{"formula": "AgMn2InS4", "sg": "I-42m", "xc": "DFT (r2SCAN)", "mean on site force constant (Ag) [N/m]": 46, "mean on site force constant (Mn) [N/m]": 108, "mean on site force constant (In) [N/m]": 159, "mean on site force constant (S) [N/m]": 129}